First-principles data

At the PBEsol on r2SCAN+rVV10 geometries level, a substrate-free ZrO2 film with a thickness of 8 cation layers, cut parallel to the (101) plane of the polar Pca21 crystal (polar axis ∥ c, surface O-to-F exchange (2 F per O) at a coverage of 2 exchanged O per 37 Å² on each face) (remark: not checked against measurements; it may have no barrier to the lower form; only metastable) shows a vacuum level of the positively polarized surface relative to the negatively polarized surface of -2.26 eV.